Simulation summary

| Compound | Space group | Functional | Result |
|---|---|---|---|
| rhombohedral GaAlSe₃ | R-3, no. 148 | PBEsol | crystal density 5.328 g/cm3; average nearest-neighbor distance 2.514 Å; cell parameter a 6.435 Å; unit-cell parameter c 17.40 Å; ⟨d⟩ from the Se site to its 4 NNs 2.577 Å |
| tetragonal LiInSe₂ | P-4m2, no. 115 | optB88-vdW | stiffness matrix element C13 27.28 GPa; stiffness matrix element C33 41.50 GPa; stiffness matrix element C44 18.89 GPa; polycrystalline Poisson's ratio ν (Hill average) 0.316; longitudinal sound speed in the polycrystalline material 3.536 km s⁻¹; polycrystalline transverse sound velocity 1.835 km s⁻¹ |
| trigonal Ba₃Hf₂TiO₉ | P-3m1, no. 164 | r2SCAN | calculated band gap 3.1 eV |
| hexagonal LaYH₆O₆ | P-6, no. 174 | r2SCAN | cell parameter a 6.414 Å; unit-cell parameter c 3.674 Å; crystal density 4.184 g/cm3; average nearest-neighbor distance 1.184 Å; shortest La–neighbor distance in the first coordination shell 2.538 Å; distance from La to its farthest first-shell neighbor 2.551 Å |